Calculated properties

crystal  case  functional  remark  log₁₀ of the uptake selectivity ratio, TiN(100) over SiO2, at 250 °C  log₁₀ of the uptake selectivity ratio, TiN(100) over SiO2, at 400 °C  log₁₀ of the uptake selectivity ratio, TiN(100) over SiO2, at 550 °C
bare TiN(100) versus amorphous SiO2 with 4.1 OH per nm²  initial uptake of MoCl5 after the inhibitor 1-hexyne (100 Pa; a full layer wherever it stays), precursor at 10 Pa  transition-state theory on optB88-vdW//r2SCAN+rVV10 (no better than guessing on published processes)  r2SCAN+rVV10 missed its lab check on sticking probabilities; first steps on ideal surfaces, not a film's selectivity; one patch of a glass that a learned potential made; the slab has a lower form; this approach missed its lab check on selectivity; uptake on SiO2 may be too low; uptake on TiN(100) is rough  -5.6  -5.0  1.0